Calculated properties

With r²SCAN+rVV10, we obtain for MgBeSnPbP4 in I-4 (remark: doubtful: it includes the strain energy of another functional's geometry) an energy of mixing from MgBeSn2P4 and MgBePb2P4 in the I-4 structure of 6.548 meV/atom.